Computed values

| Formula | Space group | Method | n(589 nm) nearly ⊥ bc | Refractive index along the b axis at 589 nm | Refractive index at 4° from [001] at a wavelength of 589 nm |
|---|---|---|---|---|---|
| CdRbSe2Tl | C2/m | r²SCAN+rVV10 shifted to the HSE06 gap | 2.56 | 2.65 | 2.76 |